Simulation summary

PBEsol on r2SCAN geometries gives a niobium-for-scandium substitution in ScAl₃ [Pm-3m] (remark: not checked against measurements) a defect formation energy of dissolved Nb, chemical potentials fixed by bulk Nb and bulk Sc of 0.73 eV.
r²SCAN gives copper at a substitutional site in Ti [P6₃/mmc] (remark: not checked against measurements) a solution energy of Cu relative to bulk Cu of 0.20 eV.
PBE0-D3(BJ) on r2SCAN+rVV10 geometries predicts that one H2O molecule in organosilicate glass (SiCOH) with 25% of its bridges as Si-CH₂-Si (Si₃₂C₁₆O₄₈H₃₂ model) (at one cell's lowest site, centred 2.22 Å from the nearest atom of the undisturbed glass, closest contact H to O 1.92 Å) (remark: not checked against measurements; the glass is a bond-switching model) has a solution energy (relative to the free gas, negative if bound) of -0.53 eV.
r2SCAN+rVV10 on r2SCAN geometries gives an additional In atom in carbon-doped oxide (SiCOH) with one methyl per Si atom (charge +1, Fermi level at mid-gap, mean over cells' lowest sites) (remark: not checked against measurements; the glass is a bond-switching model) a solution energy referenced to bulk In of 1.06 eV and a solution energy relative to a free indium atom of -1.58 eV.
r2SCAN+rVV10 predicts that one N2 molecule in Al₂SiO₅ in the amorphous state (at one cell's lowest site, centred 2.39 Å from the nearest atom of the undisturbed glass, closest contact N to Al 2.24 Å) (remark: not checked against measurements; a learned potential made the glass; bonds of the glass change) has a solution energy (relative to the free gas, negative if bound) of 0.10 eV and a change in zero-point energy on dissolution of 0.06 eV.
r2SCAN+rVV10 on r2SCAN geometries gives an additional zinc atom in the amorphous In₂O₃ matrix (charge +2, Fermi level at mid-gap, mean over cells' lowest sites) (remark: not checked against measurements; a learned potential made the glass) a solution energy referenced to bulk Zn of -3.04 eV and a solution energy relative to a free zinc atom of -4.72 eV.
RPBE on r2SCAN geometries gives a molybdenum-for-ruthenium substitution in AlRu [Pm-3m] (remark: not checked against measurements) a defect formation energy of dissolved Mo, chemical potentials fixed by bulk Mo and bulk Ru of 1.15 eV.
rev-vdW-DF2 on r2SCAN+rVV10 geometries predicts that one N2 molecule in normal-density amorphous SiO₂ generated by bond switching (at one cell's lowest site, centred 3.24 Å from the nearest atom of the undisturbed glass, closest contact N to O 3.15 Å) (remark: not checked against measurements; the glass is a bond-switching model) has a solution energy (relative to the free gas, negative if bound) of -0.27 eV.
r²SCAN predicts that a ruthenium-for-nitrogen substitution in VN [P-6m2] (rich limits set by the pure elements or spontaneous vacancies, ignoring other compounds) (remark: not checked against measurements) has a heat of solution of bulk ruthenium at the V-rich limit of 7.10 eV and a heat of solution of bulk ruthenium at the N-rich limit of 9.81 eV.
r2SCAN+rVV10 on r2SCAN geometries gives an added cobalt atom in borosilicate glass with B:Si = 4:15 (charge -1, Fermi level at mid-gap, mean over cells' lowest sites) (remark: not checked against measurements; the glass is a bond-switching model) a solution energy referenced to bulk Co of 5.01 eV and a solution energy relative to a free cobalt atom of 0.12 eV.
PBEsol on rescaled r2SCAN geometries predicts that an interstitial phosphorus atom in Cu [Fm-3m] (most stable site, P taken from P2 gas) (remark: not checked against measurements) has a solution energy without ZPE correction of 1.25 eV and a zero-point-corrected dissolution energy (zero-point term from r²SCAN) of 1.29 eV.
r2SCAN+rVV10 on r2SCAN geometries predicts that an added magnesium atom in amorphous SiO₂ of normal density made by bond switching (charge +1, Fermi level at mid-gap, mean over cells' lowest sites) (remark: not checked against measurements; the glass is a bond-switching model) has a solution energy referenced to bulk Mg of 0.45 eV and a solution energy relative to a free magnesium atom of -1.37 eV.